DFT results

monoclinic HfO2 in P2_1/c, Va_O–Va_O, charge -3, spin 1/2, on the O site with 4 Hf at a mean 2.20 Å and the O site with 4 Hf at a mean 2.20 Å, about Ci symmetry, nucleus: O with 3 Hf at 1.99 to 2.38 Å, 4.67 Å from the atom with the most spin, mean of 2 alike / PBEsol on HSE06 geometries / isotropic part of the ¹⁷O hyperfine tensor -4.16 MHz / ¹⁷O dipolar hyperfine coupling T (A∥ = a_iso + 2T) -0.41 MHz / e²qQ/h for ¹⁷O -0.42 MHz / local spin population from Voronoi analysis 0.004 electrons
quartz (SiO2) in P3_221, C_O–C_O, charge +1, spin 1/2, about C1 symmetry, nucleus: O with 2 Si at 1.57 to 1.64 Å, 2.87 Å from the atom with the most spin / DD-PBE0 on HSE06 geometries (remark: this charge is never the stable one) / isotropic part of the ¹⁷O hyperfine tensor -3.57 MHz / ¹⁷O dipolar hyperfine coupling T (A∥ = a_iso + 2T) -6.51 MHz / e²qQ/h for ¹⁷O -4.98 MHz / local spin population from Voronoi analysis 0.034 electrons
wurtzite ZnO in P63mc, N on O's site next to a vacancy of Zn, charge -2, spin 1/2, about Cs symmetry, nucleus: O with 4 Zn at 1.95 to 2.03 Å, 3.12 Å from the atom with the most spin, mean of 2 alike / r²SCAN on HSE06 geometries (remark: in a test radical the isotropic part was over 25% off the all-electron value) / isotropic part of the ¹⁷O hyperfine tensor -2.17 MHz / ¹⁷O dipolar hyperfine coupling T (A∥ = a_iso + 2T) -1.58 MHz
monoclinic ZrO2 in P21/c, Sn on Zr's site, charge +1, spin 1/2, about C1 symmetry, nucleus: O with 1 Sn at 2.03 Å and 2 Zr at 2.06 to 2.17 Å, 2.75 Å from the atom with the most spin / DD-PBE0 on HSE06 geometries / isotropic part of the ¹⁷O hyperfine tensor -2.34 MHz / ¹⁷O dipolar hyperfine coupling T (A∥ = a_iso + 2T) -4.18 MHz / e²qQ/h for ¹⁷O -3.14 MHz / local spin population from Voronoi analysis 0.021 electrons